Simulation summary

When CoAsO4 in I4_1md, #109 is calculated with r²SCAN+U, the first-step weight loss due to O2 release is 2.7 %.